DFT results

formula, method, remark, result
R-3c Ti2O3(0001) on Fm-3m PbS(111), r2SCAN+rVV10, this method failed a lab check: work of separation, work of separation 1.53 J/m²
Tl(0001) on TiO2-ended SrTiO3(001) (cubic perovskite structure), r2SCAN+rVV10, this method failed a lab check: a work of adhesion's change between two substrates, work of separation 0.68 J/m²; work of adhesion (at most twice the metal's surface energy) 0.68 J/m²; contact angle 64 degrees